GGA-PBEsol gives platinum (001) (7.8 Å film) an electronic density of states near the Fermi level (within about 0.2 eV) of 1.744 states/eV per atom.
HSE03 gives nitrogen incorporated on the oxygen sublattice (site 5 of 6) in tetragonal W3MoO12 (#99) (8.33% N) a computed widest band gap in the vicinity of the Fermi level of 0.584 eV, a computed energy of the lowest unoccupied state relative to the highest occupied state of 0.000 eV, a total magnetization of the cell of 1 μB and a highest spin magnetic moment among all atomic sites of 0.452 μB.
rev-vdW-DF2 gives monoclinic Mo4S3Se5 (#6) a volume of 19.5 A^3/atom.
GGA-PBE predicts that orthorhombic RuNiSnSi (#31) has a volume of 16.0 A^3/atom.